1. CH2/m-HfO2(-111) (clean surface), adsorbed without dissociation, 0.76/nm²: r2SCAN+rVV10 (remark: a bond of the surface opens) shortest bond from adsorbate C to surface Hf 2.30 Å, shortest bond from adsorbate C to surface O 1.49 Å, largest change in C-H bond length on adsorption 0.019 Å